TiC (titanium carbide) [Fm-3m, No. 225], sulfur in an interstitial position, preferred site, S chemical potential from S2(g) by PBEsol on rescaled r²SCAN geometries (remark: not checked against measurements; the lowest interstitial has a host atom off its site, which may take a high barrier to reach; in the undisturbed crystal it would dissolve less, bind to vacancies much more strongly and perhaps move faster) => heat of solution without zero-point correction 1.91 eV, energy of solution corrected for zero-point vibrations using r2SCAN frequencies 1.97 eV
Mo2C (dimolybdenum carbide) [Pbcn, No. 60], substitutional beryllium on the molybdenum site, chemical potentials bounded by the elemental phases or spontaneous vacancy formation, competing compounds not considered by optB86b-vdW on r²SCAN geometries (remark: not checked against measurements) => Be impurity formation energy in the Mo-rich limit, referenced to bulk Be 1.29 eV, Be impurity formation energy in the C-rich limit, referenced to bulk Be 1.01 eV
interstitial Co solute atom in hydrogenated amorphous silicon carbonitride SiCN:H (21% H), +3 charge state, Fermi level at the middle of the gap, averaged over supercells using the most stable site in each by PBEsol on r²SCAN geometries (remark: not checked against measurements; the glass is a bond-switching model; the guest binds to a flaw of the glass in some cells; the glass settled further in some cells; this method may prefer other sites) => solution energy relative to bulk Co 4.52 eV, solution energy relative to a free cobalt atom -1.30 eV
Cu (copper) [Fm-3m, No. 225], substitutional scandium dopant by optB86b-vdW on r²SCAN geometries (remark: not checked against measurements) => solution energy of Sc relative to bulk Sc -0.31 eV
RhAl [Pm-3m], I trapped at a vacancy of Al, I next to 8 Rh and 6 Al, including the vacancy's formation, I taken from I2 gas, removed Al referred to the pure element by r²SCAN+rVV10 on rescaled r²SCAN geometries (remark: not checked against measurements) => heat of solution without zero-point correction 6.96 eV, energy of solution corrected for zero-point vibrations using r2SCAN frequencies 6.98 eV
TiSi2 [Cmcm], S trapped at a vacancy of Ti, S next to 8 Si, including the vacancy's formation, S taken from H2S with release of H2, removed Ti referred to the pure element by PBEsol on rescaled r²SCAN geometries (remark: not checked against measurements) => heat of solution without zero-point correction 4.54 eV, energy of solution corrected for zero-point vibrations using r2SCAN frequencies 4.46 eV
Al3Ru2 [I4/mmm, No. 139], substitutional potassium on the ruthenium site by PBEsol on r²SCAN geometries (remark: not checked against measurements; may not be converged with the cell's size) => solution energy of K relative to bulk K and bulk Ru 6.37 eV
HfB2 (hafnium diboride) [P6/mmm, No. 191], substitutional bismuth on the hafnium site by RPBE on r²SCAN geometries (remark: not checked against measurements; may not be converged with the cell's size) => solution energy of Bi relative to bulk Bi and bulk Hf 8.48 eV
HfC (hafnium carbide) [Fm-3m, No. 225], substitutional silver on the hafnium site, chemical potentials bounded by the elemental phases or spontaneous vacancy formation, competing compounds not considered by PBEsol on r²SCAN geometries (remark: not checked against measurements) => Ag impurity formation energy in the Hf-rich limit, referenced to bulk Ag 6.72 eV, Ag impurity formation energy in the C-rich limit, referenced to bulk Ag 5.51 eV
ScAl [Pm-3m], Co on Al's site by PBEsol on r²SCAN geometries (remark: not checked against measurements) => solution energy of Co relative to bulk Co and bulk Al 0.38 eV
NbN (niobium nitride) [P-6m2, No. 187], germanium in an interstitial position by RPBE on r²SCAN geometries (remark: not checked against measurements; it pushes an atom of N off its site) => solution energy of Ge relative to bulk Ge 9.11 eV
IrO2 (iridium oxide) [P42/mnm, No. 136], substitutional gallium on the oxygen site, chemical potentials bounded by the elemental phases or spontaneous vacancy formation, competing compounds not considered by PBEsol on r²SCAN geometries (remark: not checked against measurements) => Ga impurity formation energy in the Ir-rich limit, referenced to bulk Ga 3.12 eV, Ga impurity formation energy in the O-rich limit, referenced to bulk Ga 4.44 eV
AlTi2C [P63/mmc, No. 194], cadmium in an interstitial position by optB86b-vdW on r²SCAN geometries (remark: not checked against measurements; it pushes an atom of Al off its site) => solution energy of Cd relative to bulk Cd 1.50 eV
MoSi2 (molybdenum disilicide) [I4/mmm, No. 139], substitutional magnesium on the molybdenum site, chemical potentials bounded by the elemental phases or spontaneous vacancy formation, competing compounds not considered by r²SCAN (remark: not checked against measurements; may not be converged with the cell's size) => Mg impurity formation energy in the Mo-rich limit, referenced to bulk Mg 3.61 eV, Mg impurity formation energy in the Si-rich limit, referenced to bulk Mg 2.20 eV
IrSi (iridium monosilicide) [Pnma, No. 62], substitutional sodium on the silicon site by optB86b-vdW on r²SCAN geometries (remark: not checked against measurements; may not be converged with the cell's size) => solution energy of Na relative to bulk Na and bulk Si 3.51 eV
excess Ge atom in non-crystalline Ta40W35Si25, atom relaxed after insertion at the largest voids, unweighted mean over sites by r²SCAN (remark: not checked against measurements; a learned potential made the glass; an estimate, as the glass settled further at some sites; the glass settled further at some sites) => solution energy relative to bulk Ge 0.78 eV
MoN (molybdenum mononitride) [Pnma, No. 62], substitutional hafnium on the molybdenum site by optB86b-vdW on r²SCAN geometries (remark: not checked against measurements; the perfect host can distort, which makes this less sure) => solution energy of Hf relative to bulk Hf and bulk Mo -2.03 eV
Ni2Si (dinickel silicide) [Pnma, No. 62], zinc in an interstitial position by RPBE on r²SCAN geometries (remark: not checked against measurements; it pushes an atom of Si off its site) => solution energy of Zn relative to bulk Zn 3.48 eV
VN (vanadium nitride) [P-6m2, No. 187], substitutional gold on the nitrogen site by PBEsol on r²SCAN geometries (remark: not checked against measurements) => Au impurity formation energy, referenced to bulk Au and N2 11.88 eV
excess Ge atom in non-crystalline Ru50Ti50, atom relaxed after insertion at the largest voids, unweighted mean over sites by RPBE on r²SCAN geometries (remark: not checked against measurements; a learned potential made the glass) => solution energy relative to bulk Ge -0.50 eV, solution energy at the saddle point of the lowest-barrier hop, relative to bulk Ge 0.48 eV
AlOs [Pm-3m, No. 221], substitutional iron on the aluminum site by optB86b-vdW on r²SCAN geometries (remark: not checked against measurements) => solution energy of Fe relative to bulk Fe and bulk Al 0.97 eV
glassy WO3, one He atom, deepest energy well in a single cell, centered 3.51 Å from the closest atom of the undisturbed matrix, with a closest contact of 3.50 Å between He and O by rev-vdW-DF2 on r²SCAN+rVV10 geometries (remark: not checked against measurements; a learned potential made the glass; its cells are open ones, with large voids) => solution energy (relative to the free gas, negative if bound) -0.03 eV
excess Tl atom in non-crystalline Al2O3, for q = 0, averaged over cells with only the lowest-energy site of each counted by r²SCAN (remark: not checked against measurements; a learned potential made the glass; charge or spin leaves the guest in some cells) => solution energy relative to bulk Tl 2.64 eV, solution energy relative to a free thallium atom 0.56 eV
an extra Ir atom in amorphous SiOₓ with x = 1.75, charge +3, Fermi level at mid-gap, mean over cells' lowest sites by DD-PBE0 on r²SCAN geometries (remark: not checked against measurements; the glass is a bond-switching model) => solution energy relative to a free iridium atom 1.84 eV